Calculated properties

Q: What does PBEsol on r2SCAN geometries give for the (0001) I2 intrinsic stacking fault in cadmium sulfide in P6₃mc, no. 186?
A: The fault energy per unit area is 7.4 mJ/m².

Task: estimate the ωB97M-V//ωB97X-D3(BJ) result for the gas-phase electron-impact dissociative ionization VOCl + e⁻ → O⁺ + VCl + 2e⁻ (remark: not checked against measurements).
Answer: reaction threshold energy from thermochemistry at 0 K 20.09 eV

Q: What does HSE give for an O vacancy near the interface of Hf0.5Zr0.5O2/SiO2 on Si(001) (2.8 Å into the amorphous Hf0.5Zr0.5O2 from interface 3, the second interface of SiO2 with Hf0.5Zr0.5O2, at a site bonded to 1 Hf + 3 Zr) (remark: one site in one model; a metastable level; this method missed its lab check)?
A: The defect level for the vertical transition from charge +1 to 0, measured from the silicon valence band edge is 1.25 eV, the ionic relaxation energy in charge state 0 after a vertical transition from charge state +1 is 0.93 eV and the mass-weighted distortion ΔQ (+1/0) is 3.4 amu^½ Å.

Task: estimate the r2SCAN+rVV10 result for the reaction C4H9* + NH3 → C4H10 + NH2* at a full inhibitor layer of butanethiol (bound by BuSH → C4H9* + S* + ½ H2; 2.7 per nm²) on clean W(110) (cell footprint 1.48 nm²).
Answer: Bader partial charge on the reacting N atom in the transition-state structure -1.21 e and Bader partial charge on the reacting H atom in the transition-state structure 0.39 e

Q: What does r2SCAN+rVV10 give for the reaction Si-O + NH3 → Si-NH2 + H-O of one molecule with one Si-O bond in organosilicate glass (SiCOH) with 25% of the bridging O atoms replaced by CH₂ (Si₃₂C₁₆O₄₈H₃₂ supercell) (pre-reaction complex at a representative 1.62 Å Si–O bond, attacked Si coordinated by 4 O, leaving O by 2 Si at 144° to that bond) (remark: the glass is a bond-switching model)?
A: The d(Si–O) between the attacked and leaving atoms is 1.63 Å, the separation between the Si under attack and the incoming molecule's N is 2.74 Å, the N(molecule)–H(transferred) distance is 1.02 Å and the interatomic distance between the departing O and the migrating H is 2.78 Å.

Q: What does r2SCAN ΔSCF on r2SCAN+rVV10 geometries give for an O atom (in C7H7O; bonded to C, and to Si of the surface) of reacted benzaldehyde (turned into C7H7O (with H from the slab, on Si)) on H-terminated Si(100)-(2×1) (one H per dimer atom) (adsorption density 0.85 nm⁻²) (remark: not checked against measurements; other products may be lower)?
A: The core-level O 1s binding-energy shift (relative to O bonded to C in gaseous benzaldehyde) is -1.10 eV, the initial-state part of the O 1s shift (relative to O bonded to C in gaseous benzaldehyde) is 0.51 eV and the final-state (screening) part of the O 1s shift (relative to O bonded to C in gaseous benzaldehyde) is -1.61 eV.

Task: estimate the optB88-vdW//rev-vdW-DF2 result for cyclo[C(CH2CH3)CH2CH2CH2CH2] adsorbed on Ni/Si-terminated NiSi(010) (axes b < a < c) (remark: the same calculation in rev-vdW-DF2 missed its lab check).
Answer: formation energy referenced to gas-phase CH₄ and H₂ 4.07 eV

Q: What does scalar-relativistic r2SCAN give for an isolated neutral Fe–Sb atom pair (putative electronic ground state)?
A: The E(HOMO) at a distance of 0.3 Å is -5.01 eV, the E(HOMO) at a distance of 0.35 Å is -3.74 eV, the E(HOMO) at a distance of 0.4 Å is -4.79 eV, the E(HOMO) at a distance of 0.45 Å is -5.61 eV, the E(HOMO) at a distance of 0.5 Å is -5.35 eV and the E(HOMO) at a distance of 0.6 Å is -4.57 eV.

Q: What does r2SCAN+rVV10 give for the etch step (*O)2(*S)SiF + HF(g) + H2O(g) → (*O)(*S)SiF2 + *OH + H2O(g) (HF breaking the Si-O back bond, with H2O as the proton's relay; S in place of one of the site's O neighbours) on α-cristobalite SiO2(101) with 4.9 single silanols per nm² (1.63 nm² cell)?
A: The r(Si–F) for the newly formed bond, product is 1.59 Å and the r(O–H) for the newly formed bond, product is 0.96 Å.

Task: estimate the LDA result for Al-substituted polar orthorhombic HfO₂ with Al on 6.25% of cation sites and 1.56% of the O sites vacant to compensate it (stress-free, single Hf₃₀Al₂O₆₃ special quasirandom structure, collective polarization reversal through the Pbcm intermediate with oxygen crossing the cation planes) (remark: not checked against measurements).
Answer: polarisation switching barrier 147.7 meV per formula unit, reaction energy of polarization switching, E_final − E_initial, without dopant rearrangement 12.6 meV per formula unit and c-axis spontaneous polarization, half the polarization change on switching 70.7 μC/cm2

Q: What does r²SCAN give for GB diffusion of O in bcc Mo (along the Σ5(210)[001] STGB) (remark: this method missed its lab check)?
A: The Arrhenius activation energy for diffusion along [001], including any point-defect formation term is 0.82 eV and the Arrhenius activation energy for diffusion along [12̄0], including any point-defect formation term is 1.74 eV.

Q: What does DD-PBE0 on HSE06 geometries give for the point defect Li(Zn) in IGZO in P2/m, no. 10 (Ga and Zn ordered in rows, charge +1, spin 1, about C1 symmetry, nucleus: Zn with 4 O at 1.94 to 1.98 Å, 2.54 Å from the atom with the most spin) (remark: the isotropic part lacks core polarization)?
A: The ⁶⁷Zn Fermi contact parameter a is -8.85 MHz and the ⁶⁷Zn anisotropic hyperfine constant b (A∥ = a + 2b) is 0.94 MHz.

Q: What does PBEsol on HSE06 geometries give for the point defect Sb(Zr) in baddeleyite (zirconia) (charge 0, spin 1/2, about C1 symmetry, nucleus: Sb with 6 O at 2.01 to 2.30 Å, part of the defect and with the most spin) (remark: this charge is never the stable one; the isotropic part lacks core polarization; in a test radical the isotropic part was over 25% off the all-electron value)?
A: The isotropic ¹²¹Sb hyperfine coupling constant is 13882 MHz and the b(¹²¹Sb) (hyperfine convention A∥ = a + 2b) is 59.0 MHz.

Task: estimate the r2SCAN+rVV10 result for ZrO₂ in the monoclinic P21/c phase with Ge on 6.25% of cation sites, the dopants occupying adjacent cation planes in turn, planes perpendicular to the polar-phase b axis (Zr₃₀Ge₂O₆₄ periodic cell, no epitaxial constraint, relaxed lattice).
Answer: one third of the trace of the static dielectric tensor at fixed strain 19.3, lowest eigenvalue of the clamped static dielectric tensor 16.3, intermediate principal clamped static permittivity ε^S 19.8 and highest principal component of the static clamped-strain permittivity 21.7

Task: estimate the r2SCAN-D4/SMD//B3LYP-D4 with no outer waters and a literature proton hydration energy result for the aqueous half-reaction [RuO(H2O)5]²⁺ + e⁻ ⇌ [Ru(OH)2(H2O)4]⁺ (remark: the same calculation in ωB97M-V/SMD missed its lab check; the method's mean absolute error on like measurements is 0.26 V).
Answer: standard electrode potential relative to the standard hydrogen electrode (SHE) 0.73 V

Q: What does B3LYP-D4/C-PCM give for the first transition state in the aqueous cleavage of the Si-N bond of Si(NHSiH3)(OSiH3)(OH)-NHSiH3 (a cluster model of silicon oxynitride) by HF with H3O⁺ (3 further explicit waters, etchant at 1 mol/L, its parts already together, associative path; at this point: Si-F forms and H transfer)?
A: The Si–N(leaving group) distance is 1.865 Å, the magnitude of the unstable-mode frequency is 74 cm-1, the Si-F distance (forming bond) is 2.583 Å and the ∠(incoming group···central atom–leaving group) is 173 °.

Q: What does RPBE give for the (22-47)[1-100] symmetric tilt grain boundary in hcp Ru (remark: not checked against measurements)?
A: The work of separation per unit area is 4.10 J/m^2.

Q: What does scalar-relativistic r2SCAN give for an isolated neutral Cd–Ba atom pair (lowest-energy spin-unrestricted solution found)?
A: The ⟨S²⟩(R = 0.35 Å) is 2.01, the ⟨S²⟩(R = 0.4 Å) is 2.01, the ⟨S²⟩(R = 0.45 Å) is 2.01, the ⟨S²⟩(R = 0.5 Å) is 2.01, the ⟨S²⟩(R = 0.6 Å) is 1.67 and the ⟨S²⟩(R = 0.7 Å) is 0.00.

Task: estimate the r²SCAN result for a Zn atom (bonded to 5 O; 3.85 Å from the defect) at interstitial H (charge +1; as a hydroxyl; nearest metals Ga at 2.5 Å, Zn at 2.5 Å, Zn at 2.6 Å, Zn at 2.7 Å and In at 2.8 Å) in a-InGaZnO (In:Ga:Zn = 1:1:4) (remark: not checked against measurements; a learned potential made the glass; without the cell's charged background, about 0.2 eV higher per unit of positive charge; with the core hole its sign may differ).
Answer: initial-state contribution to the Zn 1s binding energy shift from the average over Zn atoms in the defect-free film -0.58 eV and initial-state ΔBE(Zn 1s) vs. the same atom without the defect -0.01 eV

Task: estimate the HSE06 ΔSCF result for an N atom (bonded to 2 Si at 1.64 to 1.65 Å with an angle of 137°; 3.0 Å from the defect's centre; 3.7 Å into the amorphous Si3N4 from the interface at the N face (000-1) of Al0.25Ga0.75N) at an N vacancy (charge -1; 1.8 Å into the amorphous Si3N4 from the interface at the N face (000-1) of Al0.25Ga0.75N) in a stack of Si3N4 on the polar faces of Al0.25Ga0.75N (remark: atoms' shifts narrowly missed their lab check; one small model of the interface).
Answer: N 1s binding energy shift with respect to the same atom without the defect -2.42 eV

Task: estimate the transition-state theory on optB88-vdW//r2SCAN+rVV10 (no better than guessing on published processes) result for the initial uptake of MoCl5 after the inhibitor 3-hexyne (100 Pa; a full layer wherever it stays) on bare Mo(110) surface relative to amorphous TiO₂ with 4.1 OH nm⁻² (gas-phase precursor at a pressure of 10 Pa) (remark: r2SCAN+rVV10 missed its lab check on sticking probabilities; first steps on ideal surfaces, not a film's selectivity; one patch of a glass that a learned potential made; this approach missed its lab check on selectivity; uptake on Mo(110) is rough; uptake on TiO2 is rough).
Answer: log10 of the relative uptake rate on Mo(110) versus TiO₂ at 250 °C -0.8

Q: What does r2SCAN on r2SCAN+rVV10 geometries give for a C atom (in CH3; bonded to 3 H, and to Si of the surface) of reacted AlMe2(OiPr) (split into C4H10AlO (on Co and Si) and CH3 (on Si)) on clean Si-Co-Si trilayer-terminated CoSi₂(111) (adsorption density 0.91 nm⁻²) (remark: other products may be lower)?
A: The Bader charge on C in the ground state is -0.71 e, the atoms-in-molecules (AIM) charge on C with the core vacancy present and its charge counted is -1.37 e and the adsorbate's uptake of Bader electrons in response to core ionisation (overstates the charge transfer) is 0.43.

Task: estimate the r2SCAN+rVV10 result for a bilayer of WSSe (Se-W-S from the bottom) on MoSSe (S-Mo-Se from the bottom) in AbA CbC stacking (stacking sequence read from the bottom up, capital letters denote anions, lattice-matched by strain) (remark: not checked against measurements).
Answer: valence band edge Ev at the zone centre relative to the vacuum above the top surface -5.925 eV, share of the VBM partial charge density in layer 1 from the bottom 30 %, share of the VBM partial charge density in layer 2 from the bottom 70 %, CBM energy at the K point referenced to the top-surface vacuum level -4.523 eV, fraction of the CBM probability density in layer 1 from the bottom 100 % and fraction of the CBM probability density in layer 2 from the bottom 0.00 %

Q: What does r2SCAN+rVV10 give for Ca in place of Al at the 180° domain wall on (10-10) in wurtzite AlN (the zigzag inversion boundary IDB*, charge -1, one defect per 93 Å² of wall, wall moving held flat) (remark: not checked against measurements; uncorrected for its images' field, which can attract the wall)?
A: The ΔE‡ of the domain-wall step through the defect, easier direction is 3.196 eV, the Eb (wall step through the defect, harder direction) is 3.515 eV, the ΔE_barrier for the DW to pass the defect, overall, easier direction is 3.418 eV and the overall migration barrier of the domain wall past the defect in the harder direction is 3.515 eV.

Task: estimate the DD-PBE0 on HSE06 geometries result for the point defect F(O) in α-quartz germanium dioxide in P3₁21, no. 152 (charge 0, spin 1/2, about C1 symmetry, nucleus: O with 2 Ge at 1.74 to 1.78 Å, 1.78 Å from the atom with the most spin) (remark: this charge is never the stable one).
Answer: a_iso(¹⁷O) -59.9 MHz, ¹⁷O axial hyperfine parameter b with A∥ = a + 2b -19.7 MHz, CQ(¹⁷O) -7.05 MHz and site spin magnetisation (Voronoi-cell integration) 0.112 electrons

Q: What does LAK on r2SCAN geometries give for an H atom (of a hydroxyl; nearest O at 0.988 and 1.82 Å; its O has Zn at 2.03 Å (which has 4 O), In at 2.29 Å (5 O)) at interstitial H (charge -1; as a hydroxyl; nearest metals In at 2.6 Å, Zn at 2.6 Å, In at 2.7 Å, Zn at 2.7 Å and In at 2.8 Å) in a-InGaZnO (In:Ga:Zn = 5:1:6) (remark: such values missed their lab check, which had only other elements; a learned potential made the glass; the structure isn't a minimum in HSE06; it may ionize in a larger cell; metals trap two of the electrons, and in HSE06 such forms are almost never as stable as charge +1)?
A: The ²H C_Q is 0.223 MHz and the EFG asymmetry parameter η is 0.02.

Q: What does r²SCAN give for an In atom (bonded to 5 O; to 6 O without the defect; 3.05 Å from the defect) at an O vacancy holding one H (charge -1; as H on metal; the missing O was bonded to 3 In and 1 Ga; nearest metals Ga at 1.7 Å, In at 1.8 Å, In at 2.5 Å, Ga at 3.6 Å and Ga at 3.7 Å) in amorphous In-Ga oxide (In:Ga = 1:1) (remark: such values missed their lab check, which had only other elements; a learned potential made the glass; metals trap two of the electrons, and in HSE06 such forms are almost never as stable as charge +1)?
A: The ¹¹⁵In quadrupolar coupling constant C_Q is -175 MHz and the EFG asymmetry parameter η is 0.19.

Q: What does r2SCAN+rVV10 give for Y-doped zinc-blende AlN (50% of cations replaced) (cell and ions relaxed to zero stress, single Al₂₄Y₂₄N₄₈ SQS cell) (remark: not checked against measurements)?
A: The cell length a is 4.794 Å.

Q: What does r2SCAN with semicore states give for an O atom (bonded to 4 In at 2.06 to 2.34 Å) in a-InGaZnO (In:Ga:Zn = 2:2:1) (non-defective cell, melt-quench realization 4) (remark: such values missed their lab check; a learned potential made the glass)?
A: The ¹⁷O quadrupolar coupling constant C_Q is -2.23 MHz.

Q: What does PBEsol on r2SCAN+rVV10 geometries give for a free-standing (100) film of 6 cation layers cut from polar orthorhombic (Pca21) HfO2 (polar axis c, 1×2 cell, bare, doped with 2 Y for Hf and 1 O vacancy per 51 Å² cell, dopants in the outermost cation layer) (remark: the same calculation in r2SCAN+rVV10 missed its lab check; the doped film is only metastable; the doped film is only metastable with the dopants in the middle)?
A: The Y seg. energy vs. mid-slab position (favourable when negative) is -0.545 eV per Y.

Q: What does r2SCAN on r2SCAN+rVV10 geometries give for the reaction Hf-O + H2 → Hf-H + H-O of one molecule with one Hf-O bond in amorphous phase of HfO₂ (one site chosen for a low-lying TS, d(Hf–O) = 1.92 Å, ∠Hf–O–Hf = 113°, 7 O on the attacked Hf, 2 Hf on the leaving O) (remark: not checked against measurements; a learned potential made the glass; the search is unsure in glasses with a metal)?
A: The relative energy ΔE of the reactant complex (free gas + empty glass = 0) is 0.09 eV.

Task: estimate the RPBE on r2SCAN geometries result for the point defect Si(Mo) in molybdenum mononitride in Pnma, no. 62 (remark: not checked against measurements; the perfect host can distort, which makes this less sure; may not be converged with the cell's size).
Answer: Si impurity formation energy, referenced to bulk Si and bulk Mo 1.70 eV